Calculated properties

Hf2GeSb in P63/mmc by r2SCAN meta-GGA -> V/N 22.0 Å^3/atom
dolomite-type BaSn(BO$_3$)$_2$, (0001) surface by r2SCAN meta-GGA -> surface formation energy 0.87 J m-2
Sr3Rh2Bi3 in Cmcm by r²SCAN+rVV10 -> average energy of a set of vacancies 1.38 eV
K$_3$Ba$_{70}$(BO$_3$)$_{24}$P$_{23}$ in P-3m1 by r2SCAN meta-GGA -> E$_{form}$ -2.46 eV atom⁻¹
CuSi$_2$O$_5$ in P2/m by r²SCAN+U+rVV10 (remark: the magnetic order is undecided) -> magnetization M 0.12 Bohr magnetons per atom
Ba$_3$Ca$_2$CuV$_3$O$_{13}$ in P6$_3$/m by r2SCAN meta-GGA -> mass per unit volume 4.40 g/cm^3, formation energy ΔE$_{cp}$ relative to the most competing phases 57 meV atom⁻¹, cohesive energy (E$_{coh}$) 5.85 eV atom⁻¹
Cs$_6$TlPb$_5$Br$_{18}$ in P-1, (010) surface by r²SCAN+rVV10 -> surface formation energy 0.29 J m-2
Cs$_2$Li$_4$SrGe$_{16}$Si$_8$P$_{24}$ in P4/m by r²SCAN+rVV10 (remark: with most of the surface rearranged) -> Wulff-shape surface energy Σγ_hkl A$_{hkl}$/ΣA_hkl 0.45 J m-2, fraction of the Wulff shape covered by the predominant {hkl} family 51 %, flatness of the Wulff polyhedron 1, crystal elongation from the Wulff construction 2.85, Wulff shape sphericity Ψ 0.82, formation energy of a 5 nm nanoparticle -0.176 eV atom⁻¹
Ta36SnSi17C18 in P-6m2 by DFT (PBEsol) -> magnetization M 0.00 Bohr magnetons per atom
Hf12O23 in P1, (001) surface by r2SCAN meta-GGA -> surface formation energy 1.38 J m-2
Al$_{34}$(NH)$_4$(NH$_2$)N$_{31}$ in Cm by HSE06 hybrid DFT -> theoretical electronic band gap 5.02 eV
MgSnF$_6$ in R-3, (01-12) surface, against: Si by HSE06, as a correction to r²SCAN+rVV10 -> ionisation potential at the HSE06 level 12.57 eV, electron affinity χ calculated with HSE06 4.75 eV
NiTc$_2$O$_8$ in P-3 by r²SCAN+U (remark: the magnetic order is undecided) -> magnetization M 0.18 Bohr magnetons per atom
RbTl$_3$Cl$_2$F$_2$ in R-3m, (01-12) surface by r²SCAN+rVV10 -> surface formation energy 0.26 J m-2
TiO2 in Pnnm by r2SCAN meta-GGA -> mass per unit volume 3.79 g/cm^3, formation energy ΔE$_{cp}$ relative to the most competing phases 101 meV atom⁻¹, cohesive energy (E$_{coh}$) 6.68 eV atom⁻¹ [experiment: TiO2 (phase not stated): cohesive energy 1913 kJ/mol (standard enthalpy of atomisation at 298 K); TiO2 (α): density 4.14 g/cm³]
LaMgBePN$_4$ in P3$_1$ by r²SCAN+U ΔSCF, scaled to measurement -> estimated lowest 4f→5d absorption energy of Ce³⁺ 2.23 eV